formula & space group & case & theory & remark & result \\
\hline
Sb$_2$SeTe$_2$ & - & isolated sheet, double layer, interlayer rotation 180°, Se at the Sb top site & DFT (LDA) & doubtful & ionization energy 4.75 eV \\
MoWSe$_3$Te & P3m1, No. 156 & 1/1 superlattice & PBE+D3(BJ) & - & volume 20.8 Å3/atom \\
wurtzite MgSe & P6$_3$mc, No. 186 & - & DFT (LDA) & - & hole effective mass (harmonic mean over directions) 0.471 m₀ \\
Ti$_2$TaVMo$_2$ & Pmma, No. 51 & 2/2 superlattice & DFT-PBEsol & - & density of electronic states g(E) within roughly 0.4 eV on either side of the Fermi level 0.883 states/eV per atom \\
NbW$_3$ & R$\bar{3}$m, No. 166 & - & PET-OMat-S (machine-learned potential) & - & volume 16.6 Å3/atom \\
TiNbTa$_2$Si$_8$ & C222, No. 21 & 1/1 superlattice & DFT-PBE & - & average distance d$_{avg}$ from Nb to the 14 nearest atoms 2.872 angstrom \\
HfWC & P3m1, No. 156 & - & PET-MAD-S 1.6 (machine-learned potential) & - & volume 13.8 Å3/atom \\
MoSe$_2$ & - & isolated sheet, double layer, interlayer rotation 180°, Se–Se eclipsed across the interface & DFT (LDA) & - & calculated band-gap energy 1.45 eV \\
Cs$_2$HgPbF$_6$ & P4/mmm, No. 123 & 1/1 superlattice & DFT-PBE & - & hole effective mass (harmonic mean over directions) 0.498 m₀; VRH shear modulus G 16.34 GPa; modulus of elasticity (Hill average) 43.45 GPa; ν$_{VRH}$ 0.330; polycrystalline longitudinal elastic wave velocity v$_l$ 3.291 km/s; isotropic aggregate V$_S$ 1.659 km/s \\
PtSSe & - & isolated sheet, double layer, interlayer rotation 180°, Se–Se eclipsed across the interface & PBE+D3(BJ) & doubtful & ionization energy 5.85 eV \\
Tl$_2$TeCl$_6$ & Fm$\bar{3}$m, No. 225 & - & DFT-HSE06 & - & calculated band-gap energy 3.09 eV \\
WSe$_2$ & - & isolated sheet, two monolayers stacked with a 180° twist, selenium over hollow sites & DFT-HSE06 & doubtful: the step to a band edge, which was taken from another method's bands, may not hold here & calculated lowest direct band-gap energy E$_{dir}$ 2.212 eV \\
GeSe$_2$ & - & isolated sheet, parallel-stacked bilayer, Se on top of Se & LDA (VWN)+SOC & - & calculated band-gap energy 0.00 eV \\
WSTe & - & isolated sheet, two monolayers stacked with a 180° twist, sulfur over hollow sites & DFT-r2SCAN & doubtful & ionization energy 3.17 eV \\
Ag$_2$YInTe$_4$ & I$\bar{4}$, No. 82 & 1/1 superlattice & DFT (LDA) & - & volume 32.9 Å3/atom \\
CuAuAgIn & P4/mmm & 1 + 1 superlattice & WC & - & volume 16.7 Å3/atom \\